Calculations on Be on Al's site next to Zr on Al's site in wurtzite AlN in P63mc (charge +1, spin 1/2, about C1 symmetry, nucleus: Zr with 5 N at 2.02 to 2.90 Å, part of the defect, 3.79 Å from the atom with the most spin) with r2SCAN on HSE06 geometries (remark: the sign means little, as η is near 1) yield a ⁹¹Zr quadrupole coupling constant CQ of 16.6 MHz. Calculations on Sn on Te's site in ZnTe in F-43m (charge -2, no free-carrier scattering, 1e20 defects/cm³) with HSE06 (partly with r2SCAN force constants) + T-matrix and Boltzmann transport (remark: the same calculation in r2SCAN missed its lab check on dopants that give free carriers; the defect's scattering is probably a little low; the change in the bonds probably reaches beyond the atoms calculated) yield a mean defect-induced phonon scattering rate at 0.5 THz of 0.078 ns⁻¹, a mean defect-induced phonon scattering rate at 1 THz of 3.2 ns⁻¹, a mean defect-induced phonon scattering rate at 1.5 THz of 79 ns⁻¹ and a mean defect-induced phonon scattering rate at 2 THz of 54 ns⁻¹. With DD-r2SCAN, we obtain for the N_{P}–Si_{Ga} complex in 3C-GaP (ground-state structure at each charge state q) (remark: not checked against measurements) a (0/-) thermodynamic transition level above the valence band edge of 1.83 eV, a pressure coefficient of the energy separation from the VBM up to the (0/-1) level of 30 meV/GPa and a rate of change with pressure of EC − ET for the (0/-1) level of -48 meV/GPa. Calculations on the band of the C-C stretch of CH2 bonded to C and Si (mixed with the rock of CH3 bonded to C; the higher in wavenumber of 2 such; one mode per cell) at the reacting site after the step N-H* + Si(nPr)(OMe)3 → N-Si(nPr)(OMe)2* + MeOH on β-Si3N4(0001) with 6.0 NH2 and 6.0 NH per nm² (1.5 nm² cell) with r2SCAN+rVV10 (remark: such values missed their lab check in r2SCAN+rVV10; the product may have lower forms) yield a harmonic frequency ω of 1080 cm⁻¹. With HSE06-D3(BJ)//r2SCAN+rVV10 with a ωB97M-V cluster correction, we obtain for the etch step (*Ge)SiBr3 + HF(g) + H2O(g) → *GeH + H2O(g) + SiBr3F(g) (HF breaking the last Si-Ge back bond, with H2O as the proton's relay) on Ge(111):H (1 H per top Ge) (lateral cell size: 1.25 nm²) (remark: r2SCAN+rVV10 missed its lab check on barriers; a higher saddle may lie on the way; the saddle covers only a later part of the step; the saddle covers only part of the step) a transition-state energy relative to the adsorbed products of 2.30 eV. With DFT (r2SCAN), we obtain for 7.6×10²⁰ cm⁻³ V-doped SiC (polytype 3C, F-43m, Si-site dopant fraction 1.56%) (regular array of uncharged dopant atoms, r2SCAN-optimized cell of the undoped host, site point group -42m, spin-orbit effects omitted) (remark: not checked against measurements; another form is close in energy, and other methods may prefer it) a calculated band center of the majority-spin V d states within the gap relative to E_VBM of 1.22 eV, a calculated majority-spin in-gap V d level, bottom relative to E_VBM of 1.15 eV, a calculated top of the spin-majority V d states within the gap relative to the valence band maximum of 1.28 eV, an occupancy of the majority-spin in-gap V d level of 100 % and a localisation on the V atom of the majority-spin in-gap V d band of 82 %. With HSE06 on r2SCAN geometries, we obtain for a Ga atom (bonded to 4 O at 1.80 to 1.91 Å) in amorphous Ga-Zn oxide (Ga:Zn = 5:1) (defect-free, quenched sample 6) (remark: such values missed their lab check; a learned potential made the glass) a ⁷¹Ga quadrupole coupling C_Q (eQV_zz/h) of -10.0 MHz. Calculations on a single Sn adatom on TiN(111), with a full layer of NH in the places of the next N with r2SCAN+rVV10 (remark: an idealized termination) yield an adatom–N bond length (shortest) at the lowest-barrier diffusion transition state of 2.11 angstrom, a perpendicular height at the transition state for the most favourable hop, referenced to the clean surface's highest atom of 0.66 angstrom, a Bader charge at the transition state for the most favourable hop of 1.01 e and a magnitude of the adatom's Hirshfeld spin moment at the transition state of the lowest-barrier hop of 0.00 Bohr magnetons. With DFT (r2SCAN), we obtain for an O atom (bonded to 1 In, 2 Ga and 1 Zn; 3.14 Å from the defect) at interstitial H (charge -1; as H on metal; nearest metals Zn at 1.7 Å, Ga at 1.7 Å, Zn at 2.6 Å, Ga at 3.2 Å and In at 3.3 Å) in amorphous In-Ga-Zn oxide (In:Ga:Zn = 1:1:2) (remark: not checked against measurements; a learned potential made the glass; usually not the lowest form at this charge; includes a lasting rearrangement of the glass; without the cell's charged background, about 0.2 eV higher per unit of positive charge; with the core hole its sign may differ) an O 1s BE shift (initial state only) vs. mean O BE of the defect-free film of 0.07 eV and an initial-state O 1s core-level binding energy shift relative to the same atom in the defect-free structure of -0.07 eV. Calculations on the S_{O}–Va_{O} complex in alpha-quartz SiO2 in P3221, trigonal (charge -1, spin 1/2, about C1 symmetry, nucleus: O with 2 Si at 1.58 to 1.68 Å, 3.8 Å from the atom with the most spin) with PBEsol on HSE06 geometries (remark: a lower, rearranged state exists) yield a Fermi contact hyperfine coupling a_iso of ¹⁷O of -99.1 MHz, an electron–nuclear dipolar coupling constant T for ¹⁷O (A∥ = A_iso + 2T) of -7.23 MHz, an oxygen-17 quadrupole coupling constant (QCC) of -4.95 MHz and a N↑ − N↓ in the atom's Voronoi cell of 0.067 electrons. With HSE06 on r2SCAN geometries, we obtain for a Ga atom (bonded to 4 O at 1.79 to 1.88 Å) (the higher in coupling of 2 such) in amorphous Ga-Zn oxide (Ga:Zn = 2:1) (defect-free, quenched sample 4) (remark: such values missed their lab check; a learned potential made the glass) a ⁷¹Ga quadrupole coupling C_Q (eQV_zz/h) of -15.6 MHz. With DFT (r2SCAN), we obtain for yttrium diffusing by the vacancy mechanism in CuAl2 in I4/mcm, tetragonal (on the Al sublattice, in a pair with one Al vacancy) (remark: not checked against measurements) a solute–vacancy binding enthalpy at 0 K (positive when the pair is bound) of 1.56 eV. With r2SCAN+rVV10, we obtain for one Cl2 molecule in vitreous GeS2 (remark: not checked against measurements; a learned potential made the glass; for the intact gas, which may also react with the glass) a solution energy at the most stable site (relative to the free gas, negative if bound, median of 5 cells) of -0.57 eV and a median of the minimum-energy-site solution energies of 5 cells (ZPVE included, free gas as reference, negative means bound) of -0.55 eV. With hybrid DFT (HSE06), we obtain for the N_{O}–Na_{Mg} complex in rock-salt MgO (charge +3, spin 1/2, about C1 symmetry, nucleus: O with 1 N at 1.37 Å and 6 Mg at 2.18 to 2.47 Å, 1.37 Å from the atom with the most spin) a ¹⁷O HFC principal value Aii (lowest in magnitude) of 10.6 MHz, an intermediate-magnitude principal value of the ¹⁷O hyperfine tensor of 12.9 MHz, a ¹⁷O HFC principal value Aii (greatest in magnitude) of -72.5 MHz and a core-polarization contribution to the ¹⁷O isotropic hyperfine coupling constant of 21.2 MHz. With HSE06 on r2SCAN geometries, we obtain for an In atom (with a share of the trapped electrons; neighbours O at 2.09, 2.38, 2.38, 2.39 and 2.48 Å; nearest metal Zn at 2.75 Å; 2.98 Å from the defect) at interstitial H (charge -1; as a hydroxyl; nearest metals Zn at 2.4 Å, Zn at 2.5 Å, Zn at 2.8 Å, Zn at 2.8 Å and Zn at 2.8 Å) in amorphous oxide of In and Zn in the atomic ratio 1:1 (remark: such values missed their lab check, which had only other elements; a learned potential made the glass; it may ionize in a larger cell; metals trap two of the electrons, and in HSE06 such forms are almost never as stable as charge +1) a ¹¹⁵In NQCC (C_Q) of -382 MHz and an asymmetry ηQ of the quadrupole coupling tensor of 0.04. With optB86b-vdW, we obtain for an AbbA BccB-stacked parallel GaS bilayer (2 GPa out-of-plane compression, bottom-to-top site notation, anions capitalized) (remark: not checked against measurements) a van der Waals gap (distance between facing atomic planes) of 2.857 angstrom, a Δφ (electrostatic potential in vacuum, above minus below) of -28.1 mV, an interlayer C-mode frequency (rigid-layer approximation) of 23.3 cm⁻¹, an interlayer breathing frequency ωLB in the rigid-layer model of 43.6 cm⁻¹ and an average electrostatic potential at the top-layer atoms relative to the bottom-layer atoms of -27.8 mV. Calculations on HCO adsorbed on Rh(111) precovered with 11.9 F per nm² (1.01 nm² cell) with rev-vdW-DF2 (remark: an adsorbed state may be short-lived) yield a minimum bond length from adsorbed-species carbon to surface rhodium of 1.98 angstrom, a minimum bond length from adsorbed-species oxygen to surface rhodium of 2.14 angstrom, a C–H bond distance in the adsorbate of 1.11 angstrom and a C–O bond distance in the adsorbate of 1.22 angstrom. Calculations on F-43m ZnTe containing 5.6×10²⁰ cm⁻³ of N_Te defects (3.12% of Te sites) (periodically repeated neutral impurity, at the pure host's r2SCAN+rVV10 lattice constants, SOC not included) with LAK on r2SCAN geometries (remark: not checked against measurements) yield a depth of EF below the valence-band edge for rigid undoped-host bands with the same hole count of 0.161 eV and a Fermi-level DOS of the undoped crystal in the rigid-band approximation (RBA) at the same hole density p of 5.2e+21 per eV per cm³. Calculations on diffusion of the pair of substitutional Cl and a vacancy on Al sites along the Σ3 (112)[1-10] symmetric tilt grain boundary in L12 Al3Sc with DFT (PBEsol) (remark: not checked against measurements) yield a segregation energy relative to the same defect in bulk Al3Sc (negative = favourable) of -1.53 eV. With PBEsol with a finer k-mesh on r2SCAN+rVV10 geometries, we obtain for a wurtzite-type AlN(0001) capacitor with O-terminated RuO2(101) electrodes at zero bias (8 cation planes thick, rutile RuO2 strained to fit the film, single domain, polarized from bottom to top, with one N moved from the film's outermost layer into the electrode at the bottom interface, one per 50 Å², neutral cell) (remark: not checked against measurements; an electrode reconstructed; the vacancy moved or changed its form; the defect may be spread over several sites) a total-energy change for uptake of that nitrogen atom by the electrode of -1.29 eV. Calculations on a Zn atom (bonded to 4 O; 3.40 Å from the defect) at interstitial H (charge -1; as H on metal; nearest metals Ga at 1.6 Å, Zn at 1.7 Å, Zn at 2.8 Å, Ga at 3.1 Å and Zn at 3.4 Å) in amorphous oxide of Ga and Zn in the atomic ratio 1:2 with LAK on r2SCAN geometries (remark: such values missed their lab check; a learned potential made the glass; usually not the lowest form at this charge; includes a lasting rearrangement of the glass) yield a ⁶⁷Zn quadrupole coupling constant (C_Q) of -26.7 MHz. With DFT (r2SCAN), we obtain for ZrO2, tetragonal, S.G. P42/nmc, cation sites 6.25% Y and 6.25% V (relaxed lattice parameters and positions (zero stress), one Zr28Y2V2O64 SQS, no configurational averaging) (remark: the same calculation in r2SCAN+rVV10 missed its lab check) an energy difference from the polar Pca2_1 phase, E − E(Pca2_1) of -32.4 meV per formula unit. With r2SCAN+rVV10, we obtain for SrTiO3 (perovskite, 8 f.u. cell, 4 Ba in place of Sr, 4 Zr in place of Ti) (SQS, no configurational averaging, zero stress, space group: P1) (remark: not checked against measurements) a calculated bandgap of 3.0 eV. With LAK ΔSCF on r2SCAN geometries, we obtain for an In atom (with a share of the trapped electrons; neighbours O at 2.11, 2.18, 2.22 and 2.47 Å; nearest metal Ga at 2.68 Å; 3.66 Å from the defect) at interstitial H (charge -1; as a hydroxyl; nearest metals Ga at 2.2 Å, Ga at 2.3 Å, Ga at 2.3 Å, Ga at 2.6 Å and Ga at 2.7 Å) in amorphous oxide of In and Ga in the atomic ratio 1:5 (remark: not checked against measurements; a learned potential made the glass; metals trap two of the electrons, and in HSE06 such forms are almost never as stable as charge +1; includes a lasting rearrangement of the glass; without the cell's charged background, about 0.2 eV higher per unit of positive charge) an In 3d core-level shift (CLS) from the mean In binding energy in the pristine film of -0.38 eV.